Q: What does PBEsol at r²SCAN's lattice give for an O interstitial neighboring an O interstitial in zinc-blende GeSi (alloy with long-range order, defect charge 0, defect symmetry Cs)?
A: The d_min(O–Si) at the defect (64-atom host supercell, 1 k-point) is 1.632 angstrom and the O–Si bond length (2nd shortest at the defect, 64-site supercell, single k-point) is 1.636 angstrom.

Q: What does r²SCAN+rVV10 give for a surface O atom (bonded to Si, and to O of the adsorbate; 2.2 Å below the adsorbate-free surface's top heavy atom) beside adsorbed atomic O on α-quartz SiO2(10-10) carrying 7.6 nm⁻² of vicinal silanols (adsorbate coverage of 0.76 per nm²) (remark: at best metastable, as a reacted form is lower; a bond of the surface opens)?
A: The length of the O–Si bond is 1.66 angstrom and the length of the O–O bond to the adsorbate is 1.49 angstrom.

Q: What does r²SCAN+rVV10 give for a surface O atom (bonded to Si, and to Zn of the adsorbate; accepting an H bond from N; level with the adsorbate-free surface's top heavy atom) beside the adsorbed product of the step O-H* + ZnEt2 → O-ZnEt* + C2H6 on β-Si3N4(0001) with 6.0 OH and 6.0 NH per nm² (coverage 0.67 per nm²) (remark: the surface is metastable, as it has a lower form; the product may have lower forms)?
A: The length of the O–Si bond is 1.60 angstrom, the interatomic distance of the O-Zn bond (substrate to adsorbate) is 1.79 angstrom and the H-to-acceptor distance in the hydrogen bond received from nitrogen is 2.12 angstrom.